ordered Mg<sub>0.125</sub>Zn<sub>0.875</sub>Se (No. 216), P<sub>Se</sub>, ordered alloy, 16e site, 3 Zn + 1 Mg neighbours at a mean 2.47 Å / r2SCAN / Bader charge of the P atom in charge state -1 -1.21 e